Simulation summary

ωB97M-V/SMD//B3LYP-D4 with no outer waters gives [Y(C3H3O4)(H2O)7]²⁺ in aqueous solution (square antiprismatic, singlet, ligand bound by 1 carboxyl O, protonated at carboxyl O; ligand, in any protonation state: malonate) a highest occupied orbital eigenvalue εH of -10.588 eV, a lowest unoccupied molecular orbital (LUMO) energy (state may be diffuse) of 0.372 eV, a ΔG_solv (implicit solvent) of -894.0 kJ/mol and a μ (center-of-mass origin) of 16.56 D. ωB97M-V/SMD//B3LYP-D4 with no outer waters predicts that aqueous [VF(OH)2(H2O)3] (octahedral, triplet) has a highest occupied orbital eigenvalue εH of -8.690 eV, a lowest unoccupied molecular orbital (LUMO) energy (state may be diffuse) of 0.594 eV, a ΔG_solv (implicit solvent) of -163.1 kJ/mol and a dipole moment of 7.48 D. ωB97M-V/SMD//B3LYP-D4 with no outer waters gives the aqueous [VO(C2H4NO2)(H2O)3]⁺ ion (distorted octahedral, doublet, ligand bound by 1 amine N and 1 carboxyl O; ligand, in any protonation state: glycinate) a highest occupied orbital eigenvalue εH of -10.163 eV, a lowest unoccupied molecular orbital (LUMO) energy (state may be diffuse) of 0.250 eV, a ΔG_solv (implicit solvent) of -413.6 kJ/mol and a μ (center-of-mass origin) of 17.61 D. ωB97M-V/SMD//B3LYP-D4 with no outer waters predicts that aqueous [GeCl2(H2O)] (trigonal pyramidal, singlet) has a highest occupied orbital eigenvalue εH of -9.324 eV, a lowest unoccupied molecular orbital (LUMO) energy (state may be diffuse) of 0.698 eV, a ΔG_solv (implicit solvent) of -77.6 kJ/mol and a dipole moment of 8.83 D. ωB97M-V/SMD//B3LYP-D4 with no outer waters gives the [VO(C6H6O7)(OH)(H2O)] species in an aqueous medium (distorted octahedral, singlet, ligand bound by 1 alcohol O and 2 carboxyl O, protonated at carboxyl O ×2; ligand, in any protonation state: citrate) a highest occupied orbital eigenvalue εH of -10.221 eV, a lowest unoccupied molecular orbital (LUMO) energy (state may be diffuse) of -0.941 eV, a ΔG_solv (implicit solvent) of -193.4 kJ/mol and a dipole moment of 15.31 D. ωB97M-V/SMD//B3LYP-D4 with no outer waters predicts that [WO3Cl2]3- (solvent: water) (trigonal bipyramidal, doublet) has a highest occupied orbital eigenvalue εH of -5.416 eV, a lowest unoccupied molecular orbital (LUMO) energy (state may be diffuse) of 0.937 eV, a ΔG_solv (implicit solvent) of -1804.8 kJ/mol and a μ (center-of-mass origin) of 2.82 D. ωB97M-V/SMD//B3LYP-D4 with no outer waters gives aqueous [Pb(C3H2O4)2(H2O)]²⁻ (distorted seesaw, singlet, ligand bound by 3 carboxyl O; ligand, in any protonation state: malonate) a highest occupied orbital eigenvalue εH of -9.398 eV, a lowest unoccupied molecular orbital (LUMO) energy (state may be diffuse) of 0.857 eV, a ΔG_solv (implicit solvent) of -762.0 kJ/mol and a μ (center-of-mass origin) of 17.57 D. ωB97M-V/SMD//B3LYP-D4 with no outer waters predicts that the [Ru(C5H7O2)(OH)3(H2O)] species in an aqueous medium (octahedral, triplet, ligand bound by 2 carbonyl O; ligand, in any protonation state: acetylacetonate) has a highest occupied orbital eigenvalue εH of -9.095 eV, a lowest unoccupied molecular orbital (LUMO) energy (state may be diffuse) of -1.139 eV, a ΔG_solv (implicit solvent) of -109.1 kJ/mol and a dipole moment of 2.61 D. ωB97M-V/SMD//B3LYP-D4 with no outer waters predicts that the [Pt(C2H6NO)(OH)3(H2O)] species in an aqueous medium (octahedral, singlet, ligand bound by 1 alcohol O and 1 amine N; ligand, in any protonation state: ethanolamine) has a highest occupied orbital eigenvalue εH of -9.492 eV, a lowest unoccupied molecular orbital (LUMO) energy (state may be diffuse) of 0.440 eV, a ΔG_solv (implicit solvent) of -153.3 kJ/mol and a dipole moment of 9.04 D. ωB97M-V/SMD//B3LYP-D4 with no outer waters predicts that the [Cr(C6H4O2)(OH)(H2O)3] species in an aqueous medium (octahedral, quartet, ligand bound by 2 phenolic O; ligand, in any protonation state: catecholate) has a highest occupied orbital eigenvalue εH of -7.372 eV, a lowest unoccupied molecular orbital (LUMO) energy (state may be diffuse) of 0.590 eV, a ΔG_solv (implicit solvent) of -203.4 kJ/mol and a dipole moment of 15.17 D. ωB97M-V/SMD//B3LYP-D4 with no outer waters gives the [Zr(C4H4O4)(OH)2(H2O)2] species in an aqueous medium (distorted octahedral, singlet, ligand bound by 2 carboxyl O; ligand, in any protonation state: succinate) a highest occupied orbital eigenvalue εH of -10.270 eV, a lowest unoccupied molecular orbital (LUMO) energy (state may be diffuse) of 0.603 eV, a ΔG_solv (implicit solvent) of -194.8 kJ/mol and a dipole moment of 13.85 D. ωB97M-V/SMD//B3LYP-D4 with no outer waters gives the aqueous [FeI2(H2O)4]⁺ ion (octahedral, sextet) a highest occupied orbital eigenvalue εH of -8.915 eV, a lowest unoccupied molecular orbital (LUMO) energy (state may be diffuse) of -1.956 eV, a ΔG_solv (implicit solvent) of -377.1 kJ/mol and a μ (center-of-mass origin) of 19.12 D.